First-principles data

formula & space group & case & functional & remark & result \\
\hline
bare, unpassivated (110) RuAl & - & O atom (bonded to Al and 2 Ru of the surface) of reacted RuO4 (split into O2Ru (on Al and Ru) and 2 × O (on Al and Ru)), adsorbed at a surface density of 1.00 × 10¹⁴ per cm² & r2SCAN ΔSCF on r2SCAN+rVV10 geometries & not checked against measurements; other products may be lower & ΔBE(O 1s) vs. O bonded to Ru in RuO4(g) (adsorbate-free surface work function Φ added) -4.76 eV; O 1s XPS shift due to initial-state effects, relative to Ru-bound O in RuO4 vapor, after adding the work function of the surface without adsorbate -1.84 eV; final-state effect on the O 1s core-electron binding energy shift from O bonded to Ru in gaseous RuO4, with energy scales aligned by adding the adsorbate-free surface's work function -2.92 eV \\
bare NiSi(010), in the setting Pnma, whose b is the shortest axis & - & F atom (bonded to W; F-W 1.87 Å) of intact adsorbed WF6, coverage 0.89 per nm² & PBEsol ΔSCF on r2SCAN+rVV10 geometries & not checked against measurements; the thin slab distorts; the surface is metastable, as it has a lower form; partly dissociated, with a bond stretched by over 18%; at best metastable, as a reacted form is lower & ΔBE(F 1s) vs. F bonded to W in WF6(g) (adsorbate-free surface work function Φ added) -4.33 eV \\
the gas-phase dissociative ionization e⁻ + Sn(tBu) → Sn⁺ + tBu + 2 e⁻ & - & - & B2GP-PLYP-D3(BJ)//ωB97X-D3(BJ) & not checked against measurements & thermochemical threshold at 0 K 8.89 eV \\
amorphous oxide with a metal composition of In:Ga:Zn = 1:3:2 & - & O atom (bonded to 2 Ga and 1 Zn at 1.90 to 1.98 Å), defect-free, melt-quenched sample 1 & HSE06 on r2SCAN geometries & such values missed their lab check; a learned potential made the glass & C_Q(¹⁷O) 4.77 MHz \\
non-crystalline Al2O3 & - & one H2 molecule, energetically preferred site in one glass model, centered 2.08 Å from the nearest atom of the unperturbed network, closest approach H–O at 2.00 Å, guest at rest & r2SCAN+rVV10 & a learned potential made the glass & net Bader charge on the molecule -0.03 e; internuclear distance of the molecule's bond 0.759 Å; largest single-atom displacement of the glass network 0.07 Å; strain energy E_strain of the host glass 0.09 eV \\
ZrN & Fm-3m & randomly placed Cl atoms on N sites, 5.8 per 100 lattice sites, or 12% of the N sites, atoms at rest, averaged over directions & LDA + Kubo-Greenwood on PBEsol geometries & not checked against measurements & ρ0 33.9 uOhm cm; residual resistivity per unit defect concentration 5.9 μΩ cm per % of sites \\
clean Al(111) surface & - & C atom (bonded to 2 C and O) of intact adsorbed acetylacetone (enol), adsorbed at a surface density of 0.91 × 10¹⁴ per cm² & r2SCAN ΔSCF on r2SCAN+rVV10 geometries & not checked against measurements & core-level C 1s binding-energy shift (relative to C bonded to O and 2 C in gaseous Hacac, 1.25, 1.43 and 1.50 Å from its heavy neighbours, after adding the adsorbate-free surface's work function) -3.08 eV; initial-state part of the C 1s shift (relative to C bonded to O and 2 C in gaseous Hacac, 1.25, 1.43 and 1.50 Å from its heavy neighbours, after adding the adsorbate-free surface's work function) -0.35 eV; final-state (screening) part of the C 1s shift (relative to C bonded to O and 2 C in gaseous Hacac, 1.25, 1.43 and 1.50 Å from its heavy neighbours, after adding the adsorbate-free surface's work function) -2.73 eV \\
clean Mo(110) surface & - & reacted F2 (split into 2 × F (on Mo)), adsorbed at a surface density of 0.89 × 10¹⁴ per cm² & r2SCAN on r2SCAN+rVV10 geometries & other products may be lower & WF after adsorption 4.65 eV \\
amorphous In-Ga-Zn oxide (In:Ga:Zn = 2:1:1) & - & O atom (neighbours Zn at 1.93 Å (which has 4 O), In at 2.09 Å (4 O), In at 2.29 Å (5 O), Zn at 2.42 Å (5 O); 2.71 Å from the defect) at an O vacancy (charge +2; the missing O was bonded to 2 In and 1 Ga; nearest metals In at 2.2 Å, Ga at 2.7 Å, Zn at 2.7 Å, In at 2.7 Å and Zn at 3.0 Å) & r2SCAN meta-GGA & not checked against measurements; a learned potential made the glass; without the cell's charged background, about 0.2 eV higher per unit of positive charge; with the core hole its sign may differ & initial-state O 1s core-level shift (CLS) from the mean O binding energy in the defect-free film 0.53 eV; ΔEB(O 1s, initial state) with respect to the same site in the defect-free cell 0.69 eV \\
pristine (100) surface of TiN & - & tricarbonyl(1,3-cyclohexadiene)ruthenium adsorbed on a full inhibitor layer of pyridine (bound by pyridine → C5H4N* + ½ H2; 4.5 per nm²), less one molecule per cell,, 10 Pa gas pressure, 1.78 nm² cell & transition-state theory on r2SCAN+rVV10 & not checked against measurements; with estimated vibrations & log10 θeq of the intact molecule at 250 °C, neglecting reactions -9.5 \\
Si2Cl6 on a fluorinated monoclinic HfO2(001) slab with 7.6 F in bridging sites per nm² & - & intact molecule, surface coverage 0.95 nm^-2 & ωB97M-V//r2SCAN+rVV10 & not checked against measurements; partly dissociated, with a bond stretched by over 18%; one of several forms of this termination; the surface is metastable, as it has a lower form & binding energy to the surface (negative if bound) -2.27 eV \\
transition state in the aqueous cleavage of the Hf-N bond of Hf(OH)3-NH2 (a cluster model of the oxidised surface of a nitride of Hf) by water & - & 3 further explicit waters, in pure water, hydrolysis; at this point: Hf-N breaks & ωB97M-V/SMD//B3LYP-D4 & - & Hf(central)–N(leaving) Wiberg index 0.06; intrinsic atomic orbital (IAO) charge on the Hf center 1.79 e; IAO charge q(N) of the leaving atom -0.85 e \\
a-Si3N4 surface bearing 4.3 NH2 groups and 4.3 NH groups per nm² & - & reaction N-H* + SiH(NMe2)3 → N-SiH(NMe2)2* + HNMe2 (SiH(NMe2)3 = tris(dimethylamino)silane), 10 Pa gas pressure, 1.16 nm² cell & transition-state theory on r2SCAN+rVV10 & this method missed its lab check on sticking probabilities; its edge-sharing tetrahedra may be unusually reactive; one patch of a glass that a learned potential made; the slab has a lower form & log10 of the back-reaction rate constant in s⁻¹ at 250 °C -1.3; log10 of the reaction probability per impingement at T = 250 °C -11.6 \\
c-BN & - & B-site Co (CoB), charge state -1, 3 unpaired electrons & r2SCAN meta-GGA & - & onsite force constant Φii of the cobalt atom along any direction 31.0 eV/Å² \\
gas-phase dissociation InCl(OiPr) → InCl + OiPr & - & - & PBE0-D3(BJ)//ωB97X-D3(BJ) & not checked against measurements & ΔE_diss(0 K) 1.10 eV \\
Ir(CH3NC(CH3)NCH2)(CO)2/IrAl(110) (Al/Ir-terminated) & - & - & rev-vdW-DF2 & - & closest Ir(ads)–Al(surf) contact 2.42 Å; nearest-neighbor distance from adsorbate Ir to surface Ir 2.76 Å; closest C(ads)–Ir(surf) contact 1.99 Å; maximum Ir-N bond length within the adsorbate 2.12 Å; maximum C-N bond length within the adsorbate 1.45 Å; C-C bond length of the adsorbed species 1.48 Å \\